First-principles data

* YSc2Cu, thin film exposing the (110) face, thickness ≈ 8 Å, indices referred to the ordered cell, Hf substituted for the outermost Sc: GGA-PBEsol work function Φ 3.7 eV
* (10-10)-oriented Au7Ag2 surface (P-31m, no. 162), thickness t = 8.6 Å: LDA work function Φ 5.0 eV
* (0001)-oriented Ti3AsSe3 surface (P63/m, no. 176), thickness t = 8.8 Å: rMS-RPBEl work function Φ 4.3 eV
* (001)-oriented Y3Fe4Ga4 surface (I-43m, no. 217), thickness t = 3.6 Å: GGA-PBEsol work function Φ 4.7 eV
* (100)-oriented NpCuPO surface (P4/nmm, no. 129), thickness t = 3.7 Å: r²SCAN work function Φ 4.2 eV
* Mg6AuGa (I4/mmm), (100) surface, 4.9 Å film: GGA-PBEsol work function Φ 3.9 eV
* (0001)-oriented Rh2NiAl4 surface (R-3m, no. 166), thickness t = 20.0 Å: r²SCAN work function Φ 4.4 eV
* TaSe3 (P21/m), sheet, 2 layers: r2SCAN+D3(BJ) work function Φ 5.2 eV
* 2H-niobium ditelluride, ultrathin sheet, 3 layers thick: r2SCAN+D3(BJ) work function Φ 5.3 eV
* (100)-oriented Hf4TiN5 surface (I4/m, no. 87), thickness t = 10.6 Å: r²SCAN work function Φ 2.3 eV
* PdF4 (Cmce), sheet, 3 layers: rVV10 work function Φ 9.4 eV
* NbRuNiAl (I-4m2), (100) surface, 8.0 Å film: SCAN+rVV10 work function Φ 4.5 eV
* (010)-oriented Au3Sb2 surface (Pbam, no. 55), thickness t = 16.8 Å: HSE work function Φ 4.7 eV
* (001)-oriented YCo4Sn6 surface (I-42m, no. 121), thickness t = 13.9 Å: HSE work function Φ 4.9 eV
* (010)-oriented In2Al surface (Fddd, no. 70), thickness t = 7.2 Å: r²SCAN work function Φ 4.1 eV
* (010)-oriented InAlSb2 surface (Cm, no. 8), thickness t = 8.4 Å: r2SCAN+D3(BJ) work function Φ 4.4 eV
* VP4, (001) film, about 8 Å thick: GGA-PBEsol work function Φ 5.1 eV
* (101)-oriented ScTi2Ga4 surface (I4/mmm, no. 139), thickness t = 8.3 Å: BEEF-vdW work function Φ 4.6 eV
* (010)-oriented Ti2V3Si4 surface (P21/c, no. 14), thickness t = 6.4 Å: r²SCAN work function Φ 3.8 eV
* Co2PtNi2, thin film exposing the (110) face, thickness ≈ 7 Å, indices referred to the ordered cell, Pd substituted for the outermost Pt: BEEF-vdW work function Φ 5.0 eV
* (100)-oriented TiNb7 surface (I4/mmm, no. 139), thickness t = 6.9 Å: AM05 work function Φ 4.2 eV
* Ta3W2Mo (P4/mmm), (110) surface, 9.1 Å film: r²SCAN work function Φ 4.8 eV
* (001)-oriented Au6Sn2Bi surface (C2/c, no. 15), thickness t = 3.5 Å: HSE work function Φ 4.4 eV
* (101)-oriented Ni4Cu5 surface (I4/mmm, no. 139), thickness t = 9.5 Å: GGA-PBEsol work function Φ 4.8 eV
* (001)-oriented La2GaTe surface (Cmcm, no. 63), thickness t = 13.1 Å: r2SCAN+SOC work function Φ 2.7 eV
* (10-10)-oriented Hf2NbC3 surface (P-3m1, no. 164), thickness t = 11.1 Å: LDA work function Φ 4.0 eV
* BaAu (Pnma), (100) surface, 4.1 Å film: rMS-RPBEl work function Φ 1.7 eV
* (110)-oriented NbPdZn2 surface (P4/mmm, no. 123), thickness t = 6.1 Å: rMS-RPBEl work function Φ 4.3 eV
* (010)-oriented TiMo3 surface (Immm, no. 71), thickness t = 4.4 Å: GGA-PBEsol work function Φ 4.5 eV
* Ir3Rh (Pm-3m), (111) surface, 17.6 Å film: r2SCAN+SOC work function Φ 5.4 eV
* YbCuSb2, thin film exposing the (100) face, thickness ≈ 13 Å: LDA work function Φ 4.1 eV
* (100)-oriented MgLaPd2Zn surface (I-4m2, no. 119), thickness t = 6.0 Å: SOGGA work function Φ 3.7 eV